Calculated properties

At the DFT-LDA level, wurtzite GaN with Sc on 33.3% of the cation sites ((0001) film at -1% biaxial strain, one quasi-random Ga32Sc16N48 cell, uniform polarization reversal through the layered hexagonal structure) (remark: the same calculation in r2SCAN+rVV10 missed its lab check; real films switch at far lower fields) shows an intrinsic switching field from the maximum slope of the energy path, forward of 28.5 MV/cm and an intrinsic coercive field from max. dE/dP along the path, backward switching of 28.5 MV/cm.
At the DFT (PBEsol) level, polar orthorhombic (Pca21) HfO2 with uncompensated vacancies on 3.12% of the O sites ((111) film at -2% biaxial strain, Hf32O62 cell, uniform polarization reversal through the tetragonal structure) (remark: the same calculation in r2SCAN+rVV10 missed its lab check; real films switch at far lower fields) shows an intrinsic switching field from the maximum slope of the energy path, forward of 15.3 MV/cm and an intrinsic coercive field from max. dE/dP along the path, backward switching of 15.1 MV/cm.
According to DFT (r2SCAN), ZrO₂:Sc (Pca2₁, 6.25% cation-site substitution, 1.56% of O sites vacant for charge balance) ((001) film at +2% biaxial strain, one quasi-random Zr30Sc2O63 cell, uniform polarization reversal with oxygen crossing the cation planes, through Pbcm) (remark: the same calculation in r2SCAN+rVV10 missed its lab check; real films switch at far lower fields) has an intrinsic switching field from the maximum slope of the energy path, forward of 15.5 MV/cm and an intrinsic coercive field from max. dE/dP along the path, backward switching of 15.2 MV/cm.
At the DFT (r2SCAN) level, wurtzite AlN with La on 8.33% of the cation sites, with the dopants confined to every second basal plane (stress-free, Al44La4N48 cell, uniform polarization reversal through the layered hexagonal structure) (remark: the same calculation in r2SCAN+rVV10 missed its lab check; real films switch at far lower fields) shows an intrinsic switching field from the maximum slope of the energy path, forward of 46.4 MV/cm and an intrinsic coercive field from max. dE/dP along the path, backward switching of 46.2 MV/cm.
At the r2SCAN+rVV10 level, Dy-substituted wurtzite GaN (8.33% cation-site substitution) (stress-free, one quasi-random Ga44Dy4N48 cell, uniform polarization reversal through the layered hexagonal structure) (remark: this method missed its lab check; real films switch at far lower fields) shows an intrinsic switching field from the maximum slope of the energy path, forward of 36.3 MV/cm and an intrinsic coercive field from max. dE/dP along the path, backward switching of 36.4 MV/cm.
According to DFT-LDA, Hf₀.₅Zr₀.₅O₂:C (Pca2₁, C on 3.12% of cation sites) (stress-free, one quasi-random Zr16Hf15CO64 cell, uniform polarization reversal with the polar and spacer layers swapping roles) (remark: the same calculation in r2SCAN+rVV10 missed its lab check; real films switch at far lower fields) has an intrinsic switching field from the maximum slope of the energy path, forward of 13.6 MV/cm and an intrinsic coercive field from max. dE/dP along the path, backward switching of 6.7 MV/cm.
At the DFT-LDA level, ZrO₂:Ge (Pca2₁, Ge on 6.25% of cation sites) ((001) film at +1% biaxial strain, one quasi-random Zr30Ge2O64 cell, uniform polarization reversal with the polar and spacer layers swapping roles) (remark: the same calculation in r2SCAN+rVV10 missed its lab check; real films switch at far lower fields) shows an intrinsic switching field from the maximum slope of the energy path, forward of 4.9 MV/cm and an intrinsic coercive field from max. dE/dP along the path, backward switching of 5.0 MV/cm.
According to DFT (r2SCAN), the ferroelectric orthorhombic phase of HfO₂ with 75% Zr on cation sites, the dopants filling neighbouring cation layers perpendicular to [010] one after another (stress-free, Zr24Hf8O64 cell, uniform polarization reversal through the tetragonal structure) (remark: the same calculation in r2SCAN+rVV10 missed its lab check; real films switch at far lower fields) has an intrinsic switching field from the maximum slope of the energy path, forward of 12.5 MV/cm and an intrinsic coercive field from max. dE/dP along the path, backward switching of 12.5 MV/cm.